Computed values

tetragonal manganese nickel germanide Mn3Ni4Ge (space group P4/mmm) by DFT-r2SCAN => shear modulus μ 77 GPa, Young's modulus 200 GPa